r2SCAN+rVV10 shifted to the HSE06 gap gives Sr8Bi5Cl (space group I-4) a calculated offset of the absorption onset above the band gap of 0.27 eV, a lowest photon energy with direct absorption coefficient α_dir ≥ 10 μm⁻¹ of 1.90 eV, an α at 589 nm (direct transitions only) of 20 per μm and a photovoltaic efficiency limit of a 0.5 μm film from direct optical transitions of 24.5 %.